Calculated properties

pyrrole adsorbed on bare TiN(100), coverage 0.86 per nm², intact | r²SCAN+rVV10 | min. d(C–Ti), adsorbate C to surface Ti: 2.98 Å